Compound	Symmetry	System	Theory	Remark	Axial hyperfine parameter b for platinum-195 (defined by A∥ = a + 2b) [MHz]
2H-AlN	-	Pt substitutional on Al (Pt_Al), charge +2, spin 1/2, about Cs symmetry, nucleus: Pt with 4 N at 1.97 to 2.03 Å, part of the defect and with the most spin	r2SCAN on HSE06 geometries	transition-metal guests' couplings missed their lab check; the orbital term is left out, and may be large; in a test radical the isotropic part was over 25% off the all-electron value	261
diamond cubic Si	Fd-3m	Pt on Si's site next to Sn on Si's site, charge +1, spin 1/2, about Cs symmetry, nucleus: Pt with 3 Si at 2.34 to 2.35 Å and 1 Sn at 2.59 Å, part of the defect, 2.35 Å from the atom with the most spin	DD-PBE0 on HSE06 geometries	transition-metal guests' couplings missed their lab check; the orbital term is left out, and may be large	235